{"formula": "amorphous InGaZnO4", "case": "O atom (bonded to 1 In, 1 Ga and 2 Zn; 2.65 Å from the defect) at an O vacancy holding one H (charge -1; as H on metal; the missing O was bonded to 2 In, 1 Ga and 1 Zn; nearest metals In at 1.6 Å, In at 2.0 Å, Zn at 2.2 Å, Ga at 3.3 Å and Ga at 3.4 Å)", "xc": "r2SCAN meta-GGA", "remark": "not checked against measurements; a learned potential made the glass; metals trap two of the electrons, and in HSE06 such forms are almost never as stable as charge +1; without the cell's charged background, about 0.2 eV higher per unit of positive charge; with the core hole its sign may differ", "O 1s binding energy shift in the initial-state approximation, relative to the O mean in the pristine film [eV]": -0.02, "initial-state oxygen 1s core-electron binding energy minus that of the same atom without the defect [eV]": 0.16}